First-principles data

With r2SCAN, we obtain for the (10-11) face of hexagonal WRu3 (P63/mmc) (top layer 2 Ru, then WRu) an E_vac − E_F of 4.44 eV.